Calculated properties

At the rev-vdW-DF2 level, H* on F-precovered, Si-terminated tetragonal WSi2(112) (4.8 F/nm²) (1.24 nm² cell) shows a minimum adsorbate–surface H–W distance of 1.75 Å.